Simulation summary

Ge(110), with one H on each top Ge atom, etch step (*Ge)(*GeH)2GeH + CF2(g) → (*Ge)(*GeH)GeH-CF2-*GeH (CF2 inserting into the Ge-Ge chain bond), 1.36 nm² cell by r2SCAN+rVV10 -> transition-state Ge-C distance, shorter of the two bonds made 2.02 Å, transition-state Ge-C distance, longer of the two bonds made 2.58 Å, TS bond distance of the Ge–Ge bond cleaved in the reaction 2.79 Å, TS imaginary frequency (lower bound) 251 1/cm
α-Al2O3 (R-3c), aluminum-site tantalum, net spin 2 μB at charge 0 and 3 μB at charge -1 by DD-r2SCAN + one-dimensional multiphonon theory with HSE06 coupling (remark: such values missed their lab check badly, and real capture can be far faster) -> electron-capture cross section of the 0 charge state at 300 K, direct multiphonon process 1e-17 cm²
α-cristobalite SiO2(101) with 4.9 single silanols per nm², band of the O-H stretch of weakly hydrogen-bonded OH bonded to Si (the lower in wavenumber of 2 such; one mode per cell) at the reacting site after the step O-SiMe3* + ZnEt2 → O-ZnEt* + SiMe3Et (earlier: SiMe3(NMe2) binds at O-H and loses NMe2 as HNMe2), 1.6 nm² cell by r2SCAN+rVV10 (remark: such values missed their lab check in r2SCAN+rVV10; the product may have lower forms) -> ω_harm 3672 1/cm, ω_harm (D in place of H) 2676 1/cm
gaseous Mg(NH2)(NEtMe), name: amido(ethylmethylamido)magnesium by binary-encounter-Bethe (BEB) theory on G0W0 levels//ωB97X-D3(BJ) (remark: not checked against measurements) -> peak position of the electron-impact ionization cross section 70 eV
V_Si close to the interface between nitrided SiO2 and the polar faces of 4H-SiC, 3.8 Å into the 4H-SiC from interface 2, the C face, (000-1), of 4H-SiC against nitrided SiO2, at a site bonded to 4 C by HSE (remark: one site in one model; the defect moves or rebonds away from this site; its rebonding leaves an atom further out short of a bond) -> total spin moment in charge state +1 1 μB, shortest C–C internuclear distance across the vacancy with defect charge q = +1 1.57 Å, max. Hirshfeld spin per atom (C, q = +1) 0.48 μB
Si2Cl6 adsorbate on a bare m-HfO2(001) slab, coverage 0.95 per nm², intact by HSE06-D3//r2SCAN+rVV10 (remark: not checked against measurements; the surface is metastable, as it has a lower form; at best metastable, as a reacted form is lower in r2SCAN+rVV10) -> binding energy to the surface (negative if bound) -3.40 eV
Ti3AlC(001)/m-HfO2(001)/Ti3AlC(001) stack, Hf atom (bonded to 4 O at 1.98 to 2.47 Å, 1 Al at 2.97 Å and 1 Ti at 3.19 Å; 3.4 Å from the defect's centre; 2.6 Å into the monoclinic HfO2(001) from the electrode's outer plane) at F on O's site (2.7 Å into the monoclinic HfO2(001) from the electrode's outer plane) in a stack by r²SCAN (remark: one small model of the interface; atoms move off their sites; the stack's own moments are left out) -> topological (Bader) charge of Hf in the ground state 1.84 e, electron gain on the core-hole atom in bands within about 1 eV of the Fermi level 0.71
melt-quenched amorphous InGaZnO4 (quench rate 3 K/ps), In atom (bonded to 6 O; 3.95 Å from the defect) at an O vacancy holding one H (charge -1; as H on metal; the missing O was bonded to 1 In, 1 Ga and 1 Zn; nearest metals Ga at 1.6 Å, In at 1.9 Å, Zn at 1.9 Å, Ga at 3.2 Å and In at 3.5 Å) by LAK on r2SCAN geometries (remark: such values missed their lab check, which had only other elements; a learned potential made the glass; metals trap two of the electrons, and in HSE06 such forms are almost never as stable as charge +1; includes a lasting rearrangement of the glass; the sign means little, as η is near 1) -> quadrupole coupling constant C_Q of ¹¹⁵In 109 MHz
rutile GeO2 (P42/mnm), Al on Ge's site next to As on Ge's site, charge 0, atom: As with 6 O at 1.80 to 1.87 Å, part of the defect by PBEsol ΔSCF on r2SCAN geometries (remark: such values missed their lab check) -> As 3d core-level binding energy shift relative to substitutional As on the Ge site in charge state +1 -0.40 eV
dissociation step cyclo[CH2CH2CHCHCH]_ads → CpH_ads + H_ads on the Ni2Al3(10-11) slab terminated by Al by harmonic transition-state theory on RPBE//rev-vdW-DF2 -> log10 of the forward rate constant in s⁻¹ at 200 °C 2.0, log10 of the forward rate constant in s⁻¹ at 300 °C 3.9, log10 of the forward rate constant in s⁻¹ at 400 °C 5.4, log10 of the reverse rate constant in s⁻¹ at 300 °C, per site at unit coverages 3.0
hydrolytic cleavage of the indium–nitrogen bond of the InN model compound In(NH2)2(NH3)-NHIn(NH2)2(NH3) by H2O in an aqueous medium, 3 further explicit waters, in pure water, hydrolysis by ωB97M-V/SMD//B3LYP-D4 (remark: this method missed its lab check; includes the metal's uptake of water; the metal may hold too few waters; forms with a further bridge, which can be much lower, were left out) -> Gibbs free energy of the reactant complex relative to the separated reactants at 25 °C -196.6 kJ/mol, ΔGTS relative to the free reactants for In–N bond scission at 25 °C -153.9 kJ/mol, ΔG of the product complex vs. separated reactants (25 °C) -168.3 kJ/mol
Sr single atom on defective free-standing 1H-MoSe2 monolayer with one missing Mo atom, at its deepest site by r2SCAN+rVV10 -> atom-to-midplane distance of the sheet 0.01 Å, electrons lost by Sr according to Bader charge analysis 1.32 e, Hirshfeld spin population of Sr, N↑ − N↓ 0.07 μB, total spin magnetic moment 2 μB, r_min(Sr–Se) 2.85 Å, r_min(Sr–Mo) 3.47 Å